Computed values

PET-OMat-S (machine-learned potential) gives ScRh4Ga3 (space group R-3m) an elastic constant C44 of 55.92 GPa, a Voigt-Reuss-Hill Poisson ratio ν_VRH of 0.333, a polycrystalline P-wave velocity of 5.156 km/s, a speed of sound (shear waves, polycrystal) of 2.578 km/s and a Debye temperature ΘD from the average sound velocity of 352.6 K.
PET-OMAD-S (machine-learned potential) gives Hf2Ta2AlC3 (space group P63/mmc) an elastic constant C44 of 161.6 GPa and a Voigt-Reuss-Hill Poisson ratio ν_VRH of 0.221.
PET-MAD-S 1.6 (machine-learned potential) predicts that MgYPt2 (space group P4/mmm) (remark: doubtful: it relaxed to a cell whose proportions differ from the given one's by over 8%) has an elastic constant C44 of 47.04 GPa, a Voigt-Reuss-Hill Poisson ratio ν_VRH of 0.346, a polycrystalline P-wave velocity of 3.669 km/s, a speed of sound (shear waves, polycrystal) of 1.780 km/s and a Debye temperature ΘD from the average sound velocity of 224.6 K.
PET-OMat-S (machine-learned potential) predicts that CaIrCoSi2 (space group I-4m2) has an elastic constant C44 of 81.27 GPa, a Voigt-Reuss-Hill Poisson ratio ν_VRH of 0.236, a polycrystalline P-wave velocity of 5.716 km/s, a speed of sound (shear waves, polycrystal) of 3.361 km/s and a Debye temperature ΘD from the average sound velocity of 439.5 K.
PET-OMAD-S (machine-learned potential) gives SrPd4Si2 (space group P42/mnm) an elastic constant C44 of 66.08 GPa, a Voigt-Reuss-Hill Poisson ratio ν_VRH of 0.337, a polycrystalline P-wave velocity of 4.970 km/s, a speed of sound (shear waves, polycrystal) of 2.465 km/s and a Debye temperature ΘD from the average sound velocity of 323.2 K.
PET-MAD-S 1.6 (machine-learned potential) gives CsKPdH4 (space group I-4m2) an elastic constant C44 of 3.33 GPa, a Voigt-Reuss-Hill Poisson ratio ν_VRH of 0.349, a polycrystalline P-wave velocity of 2.555 km/s, a speed of sound (shear waves, polycrystal) of 1.230 km/s and a Debye temperature ΘD from the average sound velocity of 146.8 K.
SevenNet-l3i5 (machine-learned potential) gives Zr8Bi (space group I4/mmm) an elastic constant C44 of 16.42 GPa, a Voigt-Reuss-Hill Poisson ratio ν_VRH of 0.414, a polycrystalline P-wave velocity of 3.695 km/s, a speed of sound (shear waves, polycrystal) of 1.414 km/s and a Debye temperature ΘD from the average sound velocity of 165.7 K.
PET-OMAD-S (machine-learned potential) gives TiAgIn (space group P63/mmc) an elastic constant C44 of 38.02 GPa, a Voigt-Reuss-Hill Poisson ratio ν_VRH of 0.316, a polycrystalline P-wave velocity of 4.521 km/s, a speed of sound (shear waves, polycrystal) of 2.347 km/s and a Debye temperature ΘD from the average sound velocity of 298.0 K.
MACE-MPA-0 (machine-learned potential) gives MgZr2Ti (space group P4/mmm) an elastic constant C44 of 63.66 GPa, a Voigt-Reuss-Hill Poisson ratio ν_VRH of 0.302, a polycrystalline P-wave velocity of 4.988 km/s, a speed of sound (shear waves, polycrystal) of 2.658 km/s and a Debye temperature ΘD from the average sound velocity of 317.9 K.
CHGNet 0.3.0 (machine-learned potential) predicts that Zr9Mo4O3 (space group P63/mmc) has an elastic constant C44 of 14.96 GPa and a Voigt-Reuss-Hill Poisson ratio ν_VRH of 0.432.
SevenNet-l3i5 (machine-learned potential) gives Ru2CoNi2Al5 (space group P4/mmm) an elastic constant C44 of 67.53 GPa, a Voigt-Reuss-Hill Poisson ratio ν_VRH of 0.341, a polycrystalline P-wave velocity of 6.410 km/s, a speed of sound (shear waves, polycrystal) of 3.150 km/s and a Debye temperature ΘD from the average sound velocity of 452.1 K.
SevenNet-l3i5 (machine-learned potential) predicts that ScAlTe3 (space group R-3) has an elastic constant C44 of 18.45 GPa, a mixing enthalpy with respect to R-3 Sc2Te3 and R-3 Al2Te3 of 20.63 meV per atom, a Voigt-Reuss-Hill Poisson ratio ν_VRH of 0.292, a polycrystalline P-wave velocity of 3.309 km/s, a speed of sound (shear waves, polycrystal) of 1.794 km/s and a Debye temperature ΘD from the average sound velocity of 194.7 K.
PET-OMat-S (machine-learned potential) predicts that Mg7InSn2 (space group I4/mmm) has an elastic constant C44 of 19.27 GPa, a Voigt-Reuss-Hill Poisson ratio ν_VRH of 0.321, a polycrystalline P-wave velocity of 4.192 km/s, a speed of sound (shear waves, polycrystal) of 2.152 km/s and a Debye temperature ΘD from the average sound velocity of 245.6 K.
SevenNet-l3i5 (machine-learned potential) gives Sc2SeS (space group P63/mmc) an elastic constant C44 of 49.94 GPa, a Voigt-Reuss-Hill Poisson ratio ν_VRH of 0.322, a polycrystalline P-wave velocity of 5.567 km/s, a speed of sound (shear waves, polycrystal) of 2.855 km/s and a Debye temperature ΘD from the average sound velocity of 355.4 K.
MACE-MPA-0 (machine-learned potential) predicts that lithium thiophosphate (Li3PS4) (space group I-42m) has an elastic constant C44 of 19.89 GPa, a Voigt-Reuss-Hill Poisson ratio ν_VRH of 0.302, a polycrystalline P-wave velocity of 5.114 km/s, a speed of sound (shear waves, polycrystal) of 2.724 km/s and a Debye temperature ΘD from the average sound velocity of 335.3 K.
MACE-MPA-0+D3(BJ) (machine-learned potential) predicts that Sb4Te3SeBr4 (space group P3m1) has an elastic constant C44 of 9.12 GPa, a highest phonon frequency at q = 0 for the cell used in the calculation of 188.5 cm-1, a mixing enthalpy with respect to P3m1 SbTeBr and P3m1 SbSeBr of 3.740 meV per atom and a Voigt-Reuss-Hill Poisson ratio ν_VRH of 0.294.
DFT (PBEsol) predicts that CsGaBiH (space group P3m1) has an elastic constant C44 of 13.00 GPa, a Voigt-Reuss-Hill Poisson ratio ν_VRH of 0.265, a polycrystalline P-wave velocity of 2.616 km/s, a speed of sound (shear waves, polycrystal) of 1.480 km/s and a Debye temperature ΘD from the average sound velocity of 159.5 K.
SevenNet-0 (machine-learned potential) predicts that Sc6ZnSb2 (space group P-62m) has an elastic constant C44 of 14.86 GPa and a Voigt-Reuss-Hill Poisson ratio ν_VRH of 0.401.
SevenNet-l3i5 (machine-learned potential) gives MgNi6Ga8 (space group R-3) an elastic constant C44 of 29.17 GPa, a Voigt-Reuss-Hill Poisson ratio ν_VRH of 0.346, a polycrystalline P-wave velocity of 4.729 km/s, a speed of sound (shear waves, polycrystal) of 2.294 km/s and a Debye temperature ΘD from the average sound velocity of 315.8 K.
PET-OMat-S (machine-learned potential) gives La2Cu3Al (space group P63/mmc) an elastic constant C44 of 31.27 GPa, a Voigt-Reuss-Hill Poisson ratio ν_VRH of 0.290, a polycrystalline P-wave velocity of 3.766 km/s, a speed of sound (shear waves, polycrystal) of 2.049 km/s and a Debye temperature ΘD from the average sound velocity of 252.1 K.
PET-MAD-S 1.6 (machine-learned potential) gives SrMgAg2Zn2 (space group P-3m1) an elastic constant C44 of 18.98 GPa, a Voigt-Reuss-Hill Poisson ratio ν_VRH of 0.296, a polycrystalline P-wave velocity of 3.705 km/s, a speed of sound (shear waves, polycrystal) of 1.993 km/s and a Debye temperature ΘD from the average sound velocity of 237.6 K.
SevenNet-l3i5 (machine-learned potential) predicts that SrRuNiO6 (space group P312) has an elastic constant C44 of 33.11 GPa, a Voigt-Reuss-Hill Poisson ratio ν_VRH of 0.325, a polycrystalline P-wave velocity of 5.521 km/s, a speed of sound (shear waves, polycrystal) of 2.812 km/s and a Debye temperature ΘD from the average sound velocity of 398.6 K.
PET-OMat-S (machine-learned potential) gives K3Na3Bi2 (space group P3m1) an elastic constant C44 of 5.76 GPa, a Voigt-Reuss-Hill Poisson ratio ν_VRH of 0.259, a polycrystalline P-wave velocity of 2.622 km/s, a speed of sound (shear waves, polycrystal) of 1.495 km/s and a Debye temperature ΘD from the average sound velocity of 146.1 K.
vdW-DF2 predicts that CaSnSe2 (space group P4/mmm) has an elastic constant C44 of 18.08 GPa, a Voigt-Reuss-Hill Poisson ratio ν_VRH of 0.248, a polycrystalline P-wave velocity of 4.176 km/s, a speed of sound (shear waves, polycrystal) of 2.418 km/s and a Debye temperature ΘD from the average sound velocity of 258.6 K.
PET-MAD-S 1.6 (machine-learned potential) gives TaAu4 (space group I4/mmm) an elastic constant C44 of 41.06 GPa, a Voigt-Reuss-Hill Poisson ratio ν_VRH of 0.383, a polycrystalline P-wave velocity of 3.137 km/s, a speed of sound (shear waves, polycrystal) of 1.369 km/s and a Debye temperature ΘD from the average sound velocity of 176.9 K.
MEAM (force field) gives Co3Pd (space group P63/mmc) an elastic constant C44 of 90.03 GPa, a Voigt-Reuss-Hill Poisson ratio ν_VRH of 0.294, a polycrystalline P-wave velocity of 6.753 km/s, a speed of sound (shear waves, polycrystal) of 3.649 km/s and a Debye temperature ΘD from the average sound velocity of 527.2 K.
SevenNet-0 (machine-learned potential) gives sodium diselenide (NaSe) (space group P63/mmc) an elastic constant C44 of 7.53 GPa, a Voigt-Reuss-Hill Poisson ratio ν_VRH of 0.331, a polycrystalline P-wave velocity of 3.067 km/s, a speed of sound (shear waves, polycrystal) of 1.542 km/s and a Debye temperature ΘD from the average sound velocity of 173.6 K.
PET-OMat-S (machine-learned potential) gives Au2AgSn4 (space group R-3m) an elastic constant C44 of 12.07 GPa and a Voigt-Reuss-Hill Poisson ratio ν_VRH of 0.416.
PET-OMAD-S (machine-learned potential) gives TiRuAgAl (space group I-4m2) an elastic constant C44 of 62.50 GPa and a Voigt-Reuss-Hill Poisson ratio ν_VRH of 0.369.
PET-OMat-S (machine-learned potential) predicts that RbAuS2 (space group P4/mbm) has an elastic constant C44 of 6.31 GPa, a Voigt-Reuss-Hill Poisson ratio ν_VRH of 0.307, a polycrystalline P-wave velocity of 2.708 km/s, a speed of sound (shear waves, polycrystal) of 1.429 km/s and a Debye temperature ΘD from the average sound velocity of 156.7 K.
PET-OMAD-S (machine-learned potential) gives Pb2CdSnSe4 (space group R3m) an elastic constant C44 of 30.00 GPa, a Voigt-Reuss-Hill Poisson ratio ν_VRH of 0.331, a polycrystalline P-wave velocity of 3.274 km/s, a speed of sound (shear waves, polycrystal) of 1.644 km/s and a Debye temperature ΘD from the average sound velocity of 184.6 K.
MEAM (force field) predicts that CoNi5 (space group P-6m2) has an elastic constant C44 of 76.80 GPa, a Voigt-Reuss-Hill Poisson ratio ν_VRH of 0.295, a polycrystalline P-wave velocity of 6.018 km/s, a speed of sound (shear waves, polycrystal) of 3.245 km/s and a Debye temperature ΘD from the average sound velocity of 485.5 K.